First-principles data

## Heusler AlPd2Ti, (110) facet, t_film = 19.7 Å
HISS results
work function φ: 4.25 eV

## HfPt2 (I4/mmm), (100) surface, 8.6 Å film
PBEsol results
work function φ: 4.23 eV

## LaLuO2 (#166), (11-20) facet, t_film = 10.1 Å
PBEsol results
work function φ: 3.02 eV

## CuAuPt4 (#123), (101) facet, t_film = 10.7 Å
vdW-DF3-opt1 results
work function φ: 5.46 eV

## NpIrSn (P-62m), (10-10) surface, 6.3 Å film
optPBE-vdW results
work function φ: 3.44 eV

## Sn2Ag2Ba3, thin (001)-oriented layer, film thickness ~8 Å, plane indexed on the ordered lattice, Pb replacing the outermost Sn atoms
HSE06 results
work function φ: 2.76 eV

## MgInSnBi (P4mm), (110) surface, 7.3 Å film
HSE06 results
work function φ: 4.11 eV

## L12 Al3Dy, (111) facet, t_film = 7.3 Å
PBEsol results
work function φ: 3.85 eV

## Al4NiRh2Ru (#99), (110) facet, t_film = 4.2 Å
r²SCAN results
work function φ: 4.77 eV

## Zn4PtHf5 (#123), (101) facet, t_film = 12.9 Å
r2SCAN+D3(BJ)-ATM+SOC results
work function φ: 4.06 eV

## YPt2Ga, (10-10) film, about 11 Å thick (on the ordered crystal's own axes)
v2-sregTM results
work function φ: 3.72 eV

## Pt4BaB4 (#87), (001) facet, t_film = 3.5 Å
HSE06 results
work function φ: 3.65 eV

## Al2ZnBa (#166), (11-20) facet, t_film = 8.6 Å
TM results
work function φ: 3.30 eV

## W3Ta (#71), (010) facet, t_film = 9.0 Å
r²SCAN results
work function φ: 4.72 eV

## AgBa2O4 (#139), (001) facet, t_film = 19.3 Å
optB86b-vdW results
work function φ: 3.70 eV

## PtKF6 (#148), (11-20) facet, t_film = 3.7 Å
r²SCAN results
work function φ: 8.54 eV

## TaZrC2 (#12), (010) facet, t_film = 6.4 Å
r²SCAN results
work function φ: 3.62 eV

## MnBaP (#129), (100) facet, t_film = 9.4 Å
HSE06 results
remark: doubtful
work function φ: 2.51 eV

## tetragonal AgCs2F4, (001) facet, t_film = 14.4 Å
optPBE-vdW results
work function φ: 4.36 eV

## BaYPt2 (P4/mmm), (110) surface, 5.0 Å film
r²SCAN results
work function φ: 2.46 eV

## IrCu, (110) film, about 8 Å thick ({110} on the underlying tetragonal axes)
LDA results
work function φ: 5.53 eV

## ZrGe (#62), (001) facet, t_film = 10.7 Å
HSEsol results
work function φ: 3.81 eV

## Zn2Pt2Ba (#139), (100) facet, t_film = 8.6 Å
HSE12s results
work function φ: 3.31 eV

## Ga2In2La3 (#12), (010) facet, t_film = 4.1 Å
r²SCAN results
work function φ: 2.52 eV

## Ag2Mg5Ca (#71), (010) facet, t_film = 8.7 Å
optB88-vdW results
work function φ: 3.24 eV

## ZnRhSb (#216), (110) facet, t_film = 12.8 Å
r2SCAN+D3(BJ) results
work function φ: 4.60 eV

## PdAg2O2 (#71), (010) facet, t_film = 4.5 Å
LAK results
work function φ: 5.03 eV

## ScYAs (#129), (101) facet, t_film = 14.4 Å
PBEsol results
work function φ: 2.85 eV

## LaIr4Ge6, (001) film, about 9 Å thick (on the ordered crystal's own axes), with Pb for the outermost Ge
r²SCAN results
work function φ: 4.15 eV

## Pt2RhB (#59), (100) facet, t_film = 8.3 Å
r2SCAN+SOC results
remark: doubtful: the cells may differ in a second way, such as a distortion that only some of them made, so their differences needn't come from the stated change
work function φ: 5.22 eV

## ZrPd2Al5, (100) film, about 10 Å thick (on the ordered crystal's own axes), with In for the outermost Al
HISS results
work function φ: 4.34 eV

## SrPtAl2 (R-3m), (11-20) surface, 8.6 Å film
r²SCAN results
work function φ: 3.59 eV